The (10-10) surface of Sc3PdAl3Si2 (P-62m) (22.8 Å film) was studied in MS0, where its electron work function equals 3.3 eV.
Au substituting for Cr in rock-salt CrN (Fm-3m) (1 in 16) was studied in PBEsol (remark: not the ground state), where its substitutional energy equals 6.3 eV.
Within r²SCAN+SOC, V substituting for Ti in Ti2NbAl9 (I4/mmm) (1 in 8) is found to have a density of states N(E) averaged over approximately E_F ± 0.4 eV of 0.325 states/eV per atom.
Within AM05, CaY2InN (P4/mmm) (remark: doubtful: it includes the strain energy of another functional's geometry) is found to have a formation enthalpy of -1.1 eV atom⁻¹.
NaPt3O4 (Pm-3n) was studied in HSE06, where its density of states N(E) averaged over approximately E_F ± 0.4 eV equals 0.114 states/eV per atom.
The (110) surface of MgLa2Zn (P4/mmm) (10.7 Å film) was studied in mBEEF (remark: doubtful: it includes the strain energy of another functional's geometry), where its surface energy σ equals 0.8 J/m2.
Within r²SCAN, Sr2TeSeV4O16 (C2/m) is found to have a formation enthalpy of -2.3 eV atom⁻¹.
Within vdW-DF2, the (100) surface of UIr2Ge2 (P4/nmm) (8.3 Å film) (remark: not the ground state) is found to have an electron work function of 4.5 eV.
Within HSE06, the point defect Fe_Al in Ta2MoAlN2 (P4/nmm) (1-in-8 replacement) (remark: doubtful) is found to have a substitutional energy of 0.2 eV.
The point defect Sr_La in LaAuPb (Cmc21) (1-in-8 replacement) was studied in PET-OMat-S (machine-learned potential), where its substitutional energy equals 0.4 eV.
The (001) surface of FeNb2O6 (C2/m) (17.9 Å film) was studied in LDA+U (remark: doubtful: it includes the strain energy of another functional's geometry), where its surface energy σ equals 1.4 J/m2.
Within optB88-vdW, the point defect Pd_Ge^{×} (site 2 of 3) in Y2Pd3RhGe4 (P-4m2) (vs. pure elements, 40 atoms/cell) (remark: doubtful: it includes the strain energy of another functional's geometry) is found to have a defect formation energy of -0.4 eV.
ordered PbS0.75Se0.25 (0 1 0) (P21/m) (10.5 Å thick film) was studied in r²SCAN, where its surface energy σ equals 0.4 J/m2.
Within r²SCAN, Nb2Ru3Al (1 1 0) (P4/mmm) (6.6 Å thick film) (remark: doubtful) is found to have a density of states N(E) averaged over approximately E_F ± 0.2 eV of 0.638 states/eV per atom.
ScPdP (P-62m) was studied in PET-OMAD-S (machine-learned potential) (remark: without LO-TO splitting), where its highest phonon wavenumber at q = 0 (without LO–TO splitting) equals 337 cm-1.
Within vdW-DF3-opt1, TiNb4C4 (0 0 1) (I4/m) (8.9 Å thick film) is found to have an electron work function of 4.0 eV.